DFT results

gas-phase reaction InBr3(NHMe2) → InBr3 + HNMe2 by a collision-limit estimate on CCSD(T)//PBE0-D3(BJ) (remark: not checked against measurements) → upper-bound log10 k(p→∞) at 200 °C, with k in s⁻¹ 2.7, upper-bound log10 k(p→∞) at 300 °C, with k in s⁻¹ 5.5, upper-bound log10 k(p→∞) at 400 °C, with k in s⁻¹ 7.4
gas-phase reaction AlMe2(NSi2H6) → AlMe2 + NSi2H6, NSi2H6: disilylamido by a collision-limit estimate on r²SCAN-D4//PBE0-D3(BJ) (remark: not checked against measurements) → upper-bound log10 k(p→∞) at 200 °C, with k in s⁻¹ -30.5, upper-bound log10 k(p→∞) at 300 °C, with k in s⁻¹ -21.8, upper-bound log10 k(p→∞) at 400 °C, with k in s⁻¹ -15.7
gas-phase reaction Ir(EtCp)(C2H4)2 → Ir(C2H4)2 + EtCp by a collision-limit estimate on r²SCAN-D4//PBE0-D3(BJ) (remark: not checked against measurements) → upper-bound log10 k(p→∞) at 200 °C, with k in s⁻¹ -16.2, upper-bound log10 k(p→∞) at 300 °C, with k in s⁻¹ -9.8, upper-bound log10 k(p→∞) at 400 °C, with k in s⁻¹ -5.3
the gas-phase reaction AlH3(NH3) → AlH3 + NH3 by a collision-limit estimate on PBE0-D3(BJ) (remark: not checked against measurements) → upper-bound log10 k(p→∞) at 200 °C, with k in s⁻¹ 3.9, upper-bound log10 k(p→∞) at 300 °C, with k in s⁻¹ 6.1, upper-bound log10 k(p→∞) at 400 °C, with k in s⁻¹ 7.6